DFT results

Within r2SCAN + Landauer transport, the Σ29 (423)[11-2] symmetric tilt grain boundary in bcc W (remark: this method missed its lab check; may not be converged) is found to have a RA of 1.59 fΩ m², an average probability of electron reflection of 57.0 % and a Landauer conductance per unit cross-sectional area of 0.3591 ×10¹⁵ S/m².
the fcc Ir(111) / 6.9 C atoms per nm² / fcc Ir(111) junction (listed from the bottom up, close-packed rows parallel, the two leads aligned) was studied in LAK + Landauer transport (remark: the same calculation in r2SCAN missed its lab check on sharp joins of pure metals; an idealized interface), where its RA equals 0.677 fΩ m², its average probability of electron reflection equals 55.7 % and its Landauer conductance per unit cross-sectional area equals 0.8233 ×10¹⁵ S/m².